* ZnCaSi [P-6m2]: PBEsol+SOC density of states within about 0.2 eV of the Fermi energy 0.428 states/eV per atom